r²SCAN predicts that tetragonal Ba2Zn3SnGe4 [P-4m2, #115] has a resistivity–mean free path product along the worst axis of 525 ×10⁻¹⁶ Ω m².

r2SCAN+U predicts that triclinic MnCmGeO5 [P-1, #2] has a calculated smallest direct gap of 1.60 eV and a calculated band gap including spin-orbit coupling of 1.37 eV.

r2SCAN+rVV10 shifted to the HSE06 gap gives trigonal RbNaIrCl6 [P312, #149] a real part of the refractive index at 589 nm with the electric field perpendicular to c of 1.79 and an index of refraction along c at a wavelength of 589 nm of 2.02.

r2SCAN+rVV10 predicts that rhombohedral CsK2Cu3As2 [R-3m, #166] has a calculated smallest direct gap of 1.20 eV.